At the GGA-PBEsol level, Ga3AlPN3 (space group Pm) (+0.8% uniaxial strain along [100]) shows an atomic volume of 13.1 Å³ per atom.